Simulation summary

Q: What does PBEsol give for the neutral N vacancy (V_N) (next to 1 Ga and 3 In) in trigonal In₂GaN₃ (#157) (cell size N_atoms = 36) (remark: doubtful)?
A: The optical constant k at λ = 193 nm is 1.206.

Task: estimate the PBEsol result for orthorhombic ZrTiO₄ (#26) (remark: doubtful: two programs disagree under PBEsol).
Answer: optical constant k at λ = 193 nm 1.214

Q: What does r2SCAN give for trigonal BaSrIr₂O₆ (#156) (remark: doubtful: two programs disagree under PBEsol)?
A: The optical constant k at λ = 193 nm is 1.579.

Q: What does EV93 give for trigonal Yb₆O₆Se₂S (#162)?
A: The optical constant k at λ = 193 nm is 1.179, the direction-averaged n(0) is 2.258 and the Δn (ne − no) is -0.003.

Q: What does HSE06+BSE give for orthorhombic SrH₂F₄ (#70)?
A: The optical constant k at λ = 193 nm is 0.000.

Q: What does BEEF-vdW give for monoclinic In₂Ga₂Te₃S₃ (#8) (remark: doubtful)?
A: The optical constant k at λ = 193 nm is 2.083.

Task: estimate the PBEsol result for monoclinic ZrMo₂O₈ (#15) (remark: doubtful: two programs disagree under PBEsol).
Answer: optical constant k at λ = 193 nm 1.272

Q: What does r2SCAN give for hexagonal BaIrO₃ (#186) (remark: doubtful: two programs disagree under PBEsol)?
A: The optical constant k at λ = 193 nm is 1.290.

Q: What does r2SCAN give for cubic Ni₃Ag₅Au₄In₄ (#215) (remark: doubtful)?
A: The optical constant k at λ = 193 nm is 1.549.

Q: What does AK13 give for hexagonal graphite (C) (remark: doubtful)?
A: The optical constant k at λ = 193 nm is 0.573.

Q: What does PBEsol give for a Zn dopant on a Mg site (Zn_Mg) (site 2 of 2) in beta-MgMoO₄ (#12) (on 1 of 4 sublattice sites) (remark: doubtful: two programs disagree under PBEsol)?
A: The optical constant k at λ = 193 nm is 1.063.

Q: What does PBEsol give for monoclinic Cd₂Hg₂Mg₃Zn₃Se₁₀ (#6) (remark: doubtful)?
A: The optical constant k at λ = 193 nm is 1.778.

Q: What does r2SCAN give for Ru3Pt5Al8 (Pm-3m)?
A: The optical constant k at λ = 193 nm is 1.383.

Q: What does r2SCAN give for rutile SnO₂ (#136) (remark: doubtful: two programs disagree under PBEsol)?
A: The optical constant k at λ = 193 nm is 0.465.

Task: estimate the PBEsol result for tetragonal YGe₂TaO₈ (#119).
Answer: optical constant k at λ = 193 nm 0.900 and direction-averaged n(0) 2.125

Task: estimate the PBEsol result for Sr2HfZrO6 (P4/m).
Answer: optical constant k at λ = 193 nm 1.083, direction-averaged n(0) 2.136 and Δn (ne − no) 0.018